Computed values

| Formula | Symmetry | Case | Functional | Theoretical direct gap E$_g$,dir [eV] |
|---|---|---|---|---|
| CdCl$_2$F$_2$Rb$_2$ | I4/mmm | at p = 1.5 GPa | DD-RSH-CAM+SOC | 8.105 |